Within HSE06, KAg2PS4 (I-42m) is found to have a calculated least direct gap of 2.64 eV.

BaBr2F2Pb (P4mm, No. 99) was studied in the Bethe-Salpeter equation (on r²SCAN's bands), where its binding energy of the lowest singlet exciton by the Bethe-Salpeter equation equals 0.387 eV, its height of the first bright exciton above the lowest singlet equals 0.000 meV, its total oscillator strength of the first bright exciton equals 0.73 per nm³, its best-polarised oscillator strength of the first bright exciton equals 2.2 per nm³ and its height of the lowest singlet exciton above the lowest triplet equals 126.0 meV.

CaIr2B2 (Fddd) was studied in r²SCAN+rVV10, where its share of sunlight that a flat surface absorbs equals 54 %, its ratio of the second-greatest to the greatest of the three principal plasma energies equals 0.73 and its mean absorption of a small sphere in water from 400 to 700 nm equals 12.2 μm² per μm³.

Within r2SCAN, KCu4Sb2 (potassium copper antimonide) (R-3m, No. 166) is found to have a formation energy of -0.17 eV per atom.

Within linear response in r²SCAN, Pt5HgSi (P4/mmm) is found to have an electron-phonon coupling λ in r2SCAN of 0.48.

KNa2Nb3O9 (potassium sodium niobium oxide) (P3c1, No. 158) was studied in r²SCAN+rVV10, where its largest coupling of a longitudinal thickness vibration equals 40.8 %, its largest longitudinal piezoelectric strain coefficient equals 112.4 pC/N, its largest longitudinal piezoelectric stress coefficient equals 6.65 C/m², its largest transverse coefficient e31,f of a clamped film equals 8.95 C/m², its largest longitudinal piezoelectric voltage coefficient equals 89.6 mV m/N and its largest harvesting figure e31,f²/ε equals 72.0 GPa.

ordered Mg0.25Cd0.75O (Pmn2_1, No. 31) was studied in HSE06, where its formation energy equals -1.44 eV per atom.

SnNbSe2 (tin niobium selenide) (P-6m2, No. 187) was studied in r2SCAN, where its spin polarisation of the current, negative for the minority spin equals 0.0 %.